Within optB88-vdW, tetragonal Cu3AlTe4 (I-42m) is found to have a N(E) within ~0.4 eV of E_F of 0.566 states/eV per atom.
The point defect Zn_Cu (next to 8 Al and 2 Ru) in tetragonal RuIrCu2Al8 (P422) (1 in 8) was studied in r2SCAN, where its N(E) within ~0.4 eV of E_F equals 0.406 states/eV per atom.
tetragonal Cs3PtO4 (I4/mmm) was studied in PBEsol, where its N(E) within ~0.4 eV of E_F equals 0.930 states/eV per atom.
rhombohedral Ba6Sr8Ni (R-3) was studied in HSE06, where its N(E) within ~0.4 eV of E_F equals 1.062 states/eV per atom.
The point defect O_i (q = 0) in tetragonal Ir8Pt (I4/mmm) (27-atom cell) was studied in r2SCAN+D3(BJ), where its N(E) within ~0.4 eV of E_F equals 0.926 states/eV per atom.
Within HSE12s, SrMg4La5 (P4/mmm) is found to have a N(E) within ~0.4 eV of E_F of 0.990 states/eV per atom.
triclinic Hf4Nb3WC6 (P1) was studied in r2SCAN, where its N(E) within ~0.4 eV of E_F equals 0.326 states/eV per atom and its E_mix (ref. Hf2W2C3 and Hf2Nb2C3, both C2/m) equals -2.289 meV per atom.
Within HSE06, the point defect Cl_P (next to 4 Sc, 4 Ti and 1 Zr) in tetragonal ScZrTi2P2 (I4mm) (1 in 10) is found to have a N(E) within ~0.4 eV of E_F of 0.449 states/eV per atom.
The point defect O_N (site 2 of 2) in trigonal Ti8Al4CN3 (P-3m1) (16.7% O) was studied in r2SCAN, where its N(E) within ~0.4 eV of E_F equals 0.430 states/eV per atom.
rhombohedral Mg6In8Ga (R-3) was studied in OFR2, where its N(E) within ~0.4 eV of E_F equals 0.410 states/eV per atom.
V substituting for Nb in Ta2NbMoSe8 (P-6m2) (1 in 4) was studied in LDA, where its N(E) within ~0.4 eV of E_F equals 0.557 states/eV per atom, its spin polarisation in the vicinity of the Fermi level equals 0.00 %, its net spin magnetization integrated over the cell equals 0.198 μB and its largest atomic spin magnetic moment equals 0.103 μB.
Within PBEsol, the point defect C_i (q = 0) in hexagonal Ti2In (P63/mmc) (36-atom cell) is found to have a N(E) within ~0.4 eV of E_F of 1.190 states/eV per atom.
A neutral Ga vacancy (4-fold site) in Sr2Cu4Ga3Sn (P-4m2) (30-atom cell) was studied in PBEsol, where its N(E) within ~0.4 eV of E_F equals 0.474 states/eV per atom.
Within LDA, Sn substituting for Al in Zr3In2Al (P4/mmm) (1 in 4) is found to have a N(E) within ~0.4 eV of E_F of 0.692 states/eV per atom.
Within OFR2, a neutral Mn-on-As antisite (next to 6 Ti) in MnTi3C2As2 (P3m1) (32-atom cell) is found to have a N(E) within ~0.4 eV of E_F of 0.488 states/eV per atom, a spin polarisation in the vicinity of the Fermi level of -7.01 %, a net spin magnetization integrated over the cell of 11.16 μB and a largest atomic spin magnetic moment of 3.721 μB.
Substitutional vanadium on the Mn site in Ni2In-type MnCoGe (1 in 12) was studied in BLYP, where its N(E) within ~0.4 eV of E_F equals 0.885 states/eV per atom, its spin polarisation in the vicinity of the Fermi level equals -11.29 %, its net spin magnetization integrated over the cell equals 36.06 μB and its largest atomic spin magnetic moment equals 2.908 μB.